Simulation summary

We ran strained cells' stresses (r2SCAN+rVV10) on monoclinic Se₂Si₂Te (Cc, no. 9) and found that its AMSET input longitudinal modulus is 19 GPa. When tetragonal La₂O₄Zn (P4₂/ncm, no. 138) (temperature: 900, bands: hse06, carriers: electrons, doping: 19) is calculated with strained cells' stresses (r2SCAN), the AMSET input longitudinal modulus is 202 GPa. When rhombohedral AlAsSZn (R3m, no. 160) (temperature: 900, carriers: electrons, doping: 19) is calculated with r²SCAN, the AMSET input longitudinal modulus is 128 GPa. When tetragonal Cu₂GeMgTe₄ (I4̄2m, no. 121) is calculated with strained cells' stresses (r2SCAN), the AMSET input longitudinal modulus is 79 GPa. When orthorhombic HN₂P (P2₁2₁2₁, no. 19) is calculated with strained cells' stresses (r2SCAN), the AMSET input longitudinal modulus is 150 GPa. When tetragonal HgLi₂SnTe₄ (I4̄2m, no. 121) is calculated with strained cells' stresses (r2SCAN), the AMSET input longitudinal modulus is 42 GPa. We ran strained cells' stresses (r2SCAN+D4) on tetradymite-type Bi2Te2Se (R-3m) (temperature: 600, carriers: holes, doping: 19) and found that its AMSET input longitudinal modulus is 50 GPa. When monoclinic Ag₂CdS₃SiTe (Cm, no. 8) is calculated with strained cells' stresses (r2SCAN), the AMSET input longitudinal modulus is 75 GPa.